Calculated properties

Within revTPSS, CdSnSb2 (R3m, no. 160) (under biaxial strain of -4.5% in the (0001) plane) is found to have a D(E) averaged from about 0.2 eV below to about 0.2 eV above E_F of 0.238 states/eV per atom and an avg. Fermi velocity v_F of 5.690 10⁵ m/s.

GeSi5 (Imm2, no. 44) ([100], [001] shear strain component = +3.6%) was studied in GFN1-xTB (tight binding) (remark: doubtful: the gap is so narrow that the bands may be inverted), where its average electron effective mass equals 0.34 mₑ.

Within DFT-PBE, ScFe6Ge6 (P6/mmm, no. 191) (ferromagnetic order) is found to have a net magnetization of 0.84 μB per atom.

Within DFT-r2SCAN, Sr2CaHf2O7 (I4mm, no. 107) (under an applied pressure of 1.5 GPa) is found to have a directional harmonic mean hole mass ⟨1/m_h*⟩⁻¹ of 1.389 mₑ.

Within SevenNet-0 (machine-learned potential), SbNbS4 (Cmmm, no. 65) is found to have a lowest optical phonon frequency at Γ (imaginary shown as negative) of -81.27 1/cm.

A sheet of MoReS4 (-1.6% in-plane biaxial strain) was studied in DFT-r2SCAN (remark: doubtful: the average over energy may be far from the value at the Fermi level itself, and can even change the other way), where its D(E) averaged from about 0.2 eV below to about 0.2 eV above E_F equals 0.469 states/eV per atom.

Al4P3As (P-4m2) was studied in PET-OMat-S+D3(BJ) (machine-learned potential), where its lowest optical phonon frequency at Γ (imaginary shown as negative) equals 88.38 1/cm.

Within DFT-PBE, Ca2MoFeSi2 (P-4m2, no. 115) (under an applied pressure of 3 GPa) is found to have a theoretical bandgap of 0.00 eV.

Co3Cu2 (P3m1, no. 156) (under biaxial strain of +2% in the (0001) plane) was studied in DFT-r2SCAN, where its D(E) averaged from about 0.2 eV below to about 0.2 eV above E_F equals 0.633 states/eV per atom, its spin polarisation near the Fermi level equals -55.14 % and its largest local magnetic moment (spin contribution) equals 1.970 μB.

NaLiNb2O6 (R3) (at 4 GPa) was studied in HSE06@PBE, where its theoretical E_g^dir equals 5.168 eV.

Hf2ZrO6 (Immm, no. 71) was studied in DFT-r2SCAN (remark: doubtful), where its directional harmonic mean hole mass ⟨1/m_h*⟩⁻¹ equals 0.708 mₑ.

Within DFT-PBEsol, GeSi2C3 (P3m1, no. 156) (using the PbSi2C3 cell parameters) is found to have a theoretical E_g^dir of 2.903 eV.

Hf2ZrCN2 (I4mm) was studied in MACE-MPA-0 (machine-learned potential), where its mean atomic volume equals 12.0 Å^3/atom.

TiMnS4 (P2_1/c, no. 14) was studied in MACE-MPA-0 (machine-learned potential), where its lowest optical phonon frequency at Γ (imaginary shown as negative) equals -63.20 1/cm.

Sr3HfZr2O9 (P4/mmm) was studied in DFT-r2SCAN, where its ΔH_f equals -3.64 eV per atom.

Within DFT-PBEsol, ordered Mg0.25Cd0.75S0.5Se0.5 (P3m1, no. 156) (remark: doubtful) is found to have an ε_s of 9.3.

PbZn4S5 (R3m, no. 160) was studied in DFT-PBEsol, where its mean atomic volume equals 21.5 Å^3/atom.

Within PET-OMat-S (machine-learned potential), Ti2CoAl (P4/mmm, no. 123) is found to have a C44 of 54.75 GPa, a Hill-averaged Poisson ratio of 0.356, a longitudinal sound velocity v_l (polycrystalline) of 5.903 km/s, a transverse elastic wave velocity in the polycrystal of 2.789 km/s and a θ_D from elastic constants of 381.1 K.

Within DFT-PBEsol, Nb2CuAl (Pmmm, no. 47) (under biaxial strain of +1% in the (001) plane) (remark: doubtful) is found to have an avg. Fermi velocity v_F of 3.553 10⁵ m/s.

Within PBE+D3(BJ), W2TiMoSe8 (Pmm2, no. 25) (under an applied pressure of 0.5 GPa) is found to have a mean atomic volume of 19.8 Å^3/atom.

Within DFT-PBEsol, GeSi2O6 (C222, no. 21) (under an applied pressure of 3 GPa) is found to have a distance from Si to its farthest first-shell neighbor of 1.623 Å and a change in cell volume of -2.553 %.

Within DFT-r2SCAN, Cu2Cr3SbO8 (R-3m, no. 166) is found to have a net magnetization of 0.00 μB per atom.

Within WC, cubic SrHfO3 (Pm-3m, no. 221) (under an applied pressure of 8 GPa) is found to have an average electron effective mass of 0.46 mₑ.

Within DFT-r2SCAN, MnFeCoNi (Cmmm, no. 65) (under an applied pressure of 1.5 GPa) is found to have a D(E) averaged from about 0.2 eV below to about 0.2 eV above E_F of 1.099 states/eV per atom, a spin polarisation near the Fermi level of -2.09 % and a largest local magnetic moment (spin contribution) of 2.604 μB.